DFT results

We ran r2SCAN+U on monoclinic RbCrP2O7 (P21/c) and found that its maximum sphere-projected spin moment is 2.41 Bohr magnetons and its altermagnetic stabilisation energy, min E_other − min EAM is -1.0 meV per magnetic atom.

We ran r²SCAN on rhombohedral TaVC2 (R-3m) and found that its maximum sphere-projected spin moment is 0.57 Bohr magnetons.

We ran r²SCAN on monoclinic Ba2Gd(BO3)2Cl (P21/m) and found that its maximum sphere-projected spin moment is 6.86 Bohr magnetons.

When CrRh6Al (P4/mmm) is calculated with r²SCAN, the maximum sphere-projected spin moment is 2.45 Bohr magnetons.

When rhombohedral Pu2Rh3P (R-3m) is calculated with r²SCAN, the maximum sphere-projected spin moment is 4.45 Bohr magnetons.

When tetragonal V3Ni12Zn (P4/mmm) is calculated with r²SCAN, the maximum sphere-projected spin moment is 0.96 Bohr magnetons.

When monoclinic Rb2TaCl4F2 (C2/m) is calculated with r2SCAN+rVV10, the maximum sphere-projected spin moment is 0.33 Bohr magnetons.

We ran r²SCAN on monoclinic Gd2NF3 (C2/m) and found that its maximum sphere-projected spin moment is 6.85 Bohr magnetons.

We ran r²SCAN on Zr6Co2Al (Immm) and found that its maximum sphere-projected spin moment is 0.58 Bohr magnetons.

When orthorhombic Y2Fe3Ge5 (Ibam) is calculated with r²SCAN, the maximum sphere-projected spin moment is 2.47 Bohr magnetons and the altermagnetic stabilisation energy, min E_other − min EAM is -103 meV per magnetic atom.

We ran r2SCAN+rVV10 on 2H-tantalum(IV) selenide (P63/mmc) and found that its maximum sphere-projected spin moment is 0.40 Bohr magnetons.

We ran r²SCAN on orthorhombic Sc3CoAg2 (Cmmm) and found that its maximum sphere-projected spin moment is 1.53 Bohr magnetons.